First-principles data

* α-quartz SiO2 (P3_221), As-Hf pair (AsSi–HfSi), charge state +1: r²SCAN (remark: such values missed their lab check) initial-state O 1s binding-energy shift from the perfect crystal (one atom 0.7 Å from the defect's centre) 2.13 eV, initial-state O 1s binding-energy shift from the perfect crystal (one atom 2.3 Å from the defect's centre) 2.49 eV, initial-state O 1s binding-energy shift from the perfect crystal (one atom 2.5 Å from the defect's centre) 0.56 eV, initial-state O 1s binding-energy shift from the perfect crystal (one atom 2.8 Å from the defect's centre) 2.44 eV, initial-state O 1s binding-energy shift from the perfect crystal (one atom 2.9 Å from the defect's centre, the lower in value of 2 sorts there) 0.50 eV, initial-state O 1s binding-energy shift from the perfect crystal (one atom 2.9 Å from the defect's centre, the higher in value of 2 sorts there) 2.47 eV